Calculated properties

Q: What does r²SCAN+U+rVV10 give for a (001)-oriented MoSiO5 surface in P4/n, tetragonal?
A: The γ_surf is 0.31 J m-2.

Task: estimate the hybrid DFT (HSE06) result for InSiO6As in C2, monoclinic.
Answer: formation energy per atom -1.90 eV per atom

Q: What does DFT (r2SCAN) give for dihafnium sulfide in P6_3/mmc, hexagonal?
A: The atomic volume is 19.4 Å³/atom.

Task: estimate the DFT (r2SCAN) result for RhNbSi in Pnma, orthorhombic.
Answer: D_calc 8.47 g/cc, decomposition energy ΔE_d (compound minus competing phases) -150 meV per atom, atomisation energy per atom 6.45 eV per atom and D(E_F) 0.19 per eV per atom

Task: estimate the hybrid DFT (HSE06) result for TiHgAg2O4 in P2/c, monoclinic.
Answer: theoretical band gap E_g 2.25 eV

Task: estimate the r²SCAN+rVV10 result for SnAu5PtRb6Sb3 in Pm, monoclinic.
Answer: formation energy per atom -0.41 eV per atom

Task: estimate the r²SCAN+U result for a (01-15)-oriented Fe14Ca4O25 surface in R32, rhombohedral (remark: may be polar).
Answer: γ_surf 1.36 J m-2

Task: estimate the r²SCAN+rVV10 result for Mo2NbCuSe6 in P6_3/mcm, hexagonal.
Answer: theoretical band gap E_g 0.68 eV

Task: estimate the DFT (r2SCAN) result for a (110)-oriented Na12Nb4O17 surface in P1, triclinic.
Answer: γ_surf 0.71 J m-2

Q: What does r²SCAN+U give for V4CrNaO12 in P-1, triclinic?
A: The D_calc is 3.86 g/cc and the decomposition energy ΔE_d (compound minus competing phases) is 23 meV per atom.

Task: estimate the r²SCAN+D4 result for Y2CF2 in P-3m1.
Answer: theoretical direct gap E_g^dir 1.59 eV

Q: What does DFT (r2SCAN) give for a (213)-oriented Ir3Ni surface in I4/mmm, tetragonal?
A: The γ_surf is 2.71 J m-2.